Computed values

## MgF₂ surface with (110) orientation, reaction Mg(CH3COO)* + F* → Mg vacancy + MgF(CH3COO)(g) at a top Mg atom (originally bonded to 5 F), 1.58 nm² surface cell
r2SCAN+rVV10 results
remark: not checked against measurements
energy cost of releasing the etch product from the surface into the gas phase: 6.19 eV

## SnF₄ surface with (001) orientation, reaction Sn(CF3COO)3* + F* → Sn vacancy + SnF(CF3COO)3(g) at a top Sn atom (originally bonded to 6 F), 1.65 nm² surface cell
r2SCAN+rVV10 results
remark: not checked against measurements; a state may be metastable
energy cost of releasing the etch product from the surface into the gas phase: 3.47 eV

## α-Al₂O₃ (0001), clean surface, reaction AlCl3(CH3CN)* + 3 H* (on O) → Al vacancy holding 3 H + AlCl3(CH3CN)(g) at a top Al atom (originally bonded to 3 O), 1.37 nm² surface cell
ωB97M-V//r2SCAN+rVV10 results
remark: not checked against measurements; a state may be metastable
energy cost of releasing the etch product from the surface into the gas phase: 2.90 eV

## SrF₂ surface with (111) orientation, reaction Sr(NMe2)* + F* → Sr vacancy + SrF(NMe2)(g) at a top Sr atom (originally bonded to 7 F), 1.29 nm² surface cell
ωB97M-V//r2SCAN+rVV10 results
remark: not checked against measurements
energy cost of releasing the etch product from the surface into the gas phase: 6.36 eV

## fluorinated monoclinic HfO2(-111), with 18.3 F per nm², reaction Hf(NH3)* + 4 F* → Hf vacancy + HfF4(NH3)(g) at a top Hf atom (originally bonded to 6 F; already out on the surface, 6.3 Å from its lattice site), in a rebuilt form of the surface, 1.31 nm² cell
r2SCAN+rVV10 results
remark: not checked against measurements; the surface has many rebuilt forms, and lower ones may exist; the surface is metastable, as it has a lower form
energy cost of releasing the etch product from the surface into the gas phase: 3.10 eV

## CuCl surface with (110) orientation, reaction Cu(acac)* → Cu vacancy + Cu(acac)(g) at a top Cu atom (originally bonded to 3 Cl), 1.60 nm² surface cell
rev-vdW-DF2//r2SCAN+rVV10 results
remark: not checked against measurements; the whole slab distorted, so it may not be the real surface
energy cost of releasing the etch product from the surface into the gas phase: 1.98 eV

## β-ZrF4(100), reaction Zr(tfac)4* → Zr vacancy + Zr(tfac)4(g) (tfac = trifluoroacetylacetonate) at a top Zr atom (originally bonded to 6 F), 1.54 nm² cell
rev-vdW-DF2//r2SCAN+rVV10 results
remark: not checked against measurements; a state may be metastable; crowded by its periodic images
energy cost of releasing the etch product from the surface into the gas phase: 2.00 eV

## α-AlF₃(011̄2) at its sixfold-coordinated site, reaction Al(OiPr)2* + F* → Al vacancy + AlF(OiPr)2(g) at a top Al atom (originally bonded to 6 F), 1.92 nm² surface cell
HSE06-D3(BJ)//r2SCAN+rVV10 results
remark: not checked against measurements; a state may be metastable
energy cost of releasing the etch product from the surface into the gas phase: 5.79 eV